Simulation summary

When Al(CH$_{3}$CH(CH$_{2}$)CH$_{3}$)3Br on D023-ZrAl$_{3}$(110), Al-terminated is calculated with rev-vdW-DF2, the shortest Br–Al bond length between adsorbate and surface is 2.50 Å, the Al–Br bond distance in the adsorbate is 2.61 Å, the max. Al-C bond length (adsorbate) is 2.05 Å and the r$_{max}$(C–C), adsorbate-internal bonds is 1.55 Å.